First-principles data

- Ga₅AlAs₆ (No. 156), neutral vacant As site (Va_As) (site 3 of 6), 48-atom supercell: PBEsol (remark: doubtful) total spin moment per cell 0.331 Bohr magnetons, highest spin magnetic moment among all atomic sites 0.028 Bohr magnetons
- Cs₂SiAsP (No. 46): PBE+D3(BJ) (remark: doubtful: it includes the strain energy of another functional's geometry) energy relative to the composition-weighted average of Cs₂SiP₂ and Cs₂SiAs₂ in their Ibam forms 3.089 meV atom⁻¹